First-principles data

Task: estimate the ωB97X-D3(BJ) result for the product complex of the gas-phase reaction HfCpCl3 + Si(OCH3)(OSiH3)3 → Hf(OSi(OSiH3)3)Cl3 + cyclo[CH(CH3)CHCHCHCH] (singlet; second reactant: a molecular model of a methoxy group; surface modeled: silica).
Answer: C-C distance (bond that the reaction forms) 1.53 Å and C-C Mayer bond order (bond that the reaction forms) 1.07

Q: What does ωB97X-D3(BJ) give for gaseous C2F⁻ (singlet, anion of: fluoroethynyl radical)?
A: The C-C distance is 1.236 Å, the C-F bond length is 1.336 Å and the C-C-F angle is 180 degrees.

Task: estimate the ωB97X-D3(BJ) result for gaseous CF3CH2 (name: 2,2,2-trifluoroethyl radical).
Answer: C-C distance 1.481 Å, C-H bond length 1.080 Å and C-F bond length 1.346 Å

Q: What does r2SCAN give for the C-C pair (interstitial C) in Ru (P63/mmc) (96-site supercell)?
A: The C-C distance (in the most stable configuration found) is 4.28 Å.